Calculated properties

SrPbLa8Si6O26 (P3), gap: HSE06, wavelength: 589, thickness: 500 / r²SCAN with independent particles and HSE06's gap, where absorption reaches 1 per μm (remark: by direct transitions alone, 0.13 eV above the indirect gap) / E(α = 1 μm⁻¹): 6.21 eV
Ba2PtO3 (Imm2), gap: HSE06, wavelength: 589, thickness: 500 / r²SCAN with independent particles and HSE06's gap, where absorption reaches 1 per μm (remark: 0.60 eV above the gap) / E(α = 1 μm⁻¹): 2.51 eV
zircon-type BO4Ta, gap: G0W0, wavelength: 589, thickness: 500 / r²SCAN with independent particles and G0W0's gap, where absorption reaches 1 per μm (remark: by direct transitions alone, 0.17 eV above the indirect gap) / E(α = 1 μm⁻¹): 5.80 eV
MnAlSiO5 (Pnnm), gap: HSE06, wavelength: 589, thickness: 500 / r²SCAN+U with independent particles and HSE06's gap, where absorption reaches 1 per μm (remark: by direct transitions alone, 0.19 eV above the indirect gap) / E(α = 1 μm⁻¹): 4.07 eV
alacranite (As8S9) (P2/c, monoclinic), gap: G0W0, wavelength: 589, thickness: 500 / r²SCAN+rVV10 with independent particles and G0W0's gap, where absorption reaches 1 per μm / E(α = 1 μm⁻¹): 3.06 eV
Mg2S3Zn (Cmc21, orthorhombic), gap: HSE06, wavelength: 589, thickness: 500 / r²SCAN with independent particles and HSE06's gap, where absorption reaches 1 per μm / E(α = 1 μm⁻¹): 4.21 eV
BrRe3Se4 (P21/c, monoclinic), gap: G0W0, wavelength: 589, thickness: 500 / r²SCAN+rVV10 with independent particles and G0W0's gap, where absorption reaches 1 per μm (remark: by direct transitions alone, 0.11 eV above the indirect gap) / E(α = 1 μm⁻¹): 2.36 eV
InS2Tl-III (P63/mmc, hexagonal), gap: HSE06, wavelength: 589, thickness: 500 / r²SCAN+rVV10 with independent particles and HSE06's gap, where absorption reaches 1 per μm (remark: by direct transitions alone, 1.23 eV above the indirect gap) / E(α = 1 μm⁻¹): 2.11 eV
RbBaTaS4 (Pnma), gap: HSE06, wavelength: 589, thickness: 500 / r²SCAN with independent particles and HSE06's gap, where absorption reaches 1 per μm / E(α = 1 μm⁻¹): 3.46 eV
BiO(CH4N2)(CH4PO3N2)(CH5PO3N2)2(OH)2 (P1, triclinic), gap: HSE06, wavelength: 589, thickness: 500 / r²SCAN with independent particles and HSE06's gap, where absorption reaches 1 per μm (remark: by direct transitions alone, 0.05 eV above the indirect gap) / E(α = 1 μm⁻¹): 3.83 eV
F6MgZr (Fm-3m, cubic), gap: HSE06, wavelength: 589, thickness: 500 / r²SCAN with independent particles and HSE06's gap, where absorption reaches 1 per μm / E(α = 1 μm⁻¹): 9.18 eV